Ba4As2O [P21/m, monoclinic] by r2SCAN+rVV10 → dE_g/dP 157 meV/GPa, calculated volumetric deformation potential of the energy gap -3.85 eV, calculated volume deformation potential of the minimum direct band gap -3.57 eV, hydrostatic bulk modulus 24.5 GPa
ordered KI0.8Cl0.2 [Immm, orthorhombic] by r2SCAN+rVV10 → energy separation ΔE to the next valence band 0.01 eV
NaMnP [P4/nmm, tetragonal] by DFT-r2SCAN → net magnetic moment μ 0.00 μB per atom
C18H28Cl2F10P2Pd [P-1] by r2SCAN+rVV10 → d_NN(C–H) 1.09 Å, d_NN(C–C) 1.33 Å, d_NN(C–F) 1.33 Å, d_NN(C–P) 1.83 Å, d_NN(Pd–Cl) 2.32 Å, d_NN(Pd–P) 2.32 Å